CaFAt in P4/nmm, sheet, 1 layer
functional: r²SCAN+D4
cleavage energy: 0.17 J m-2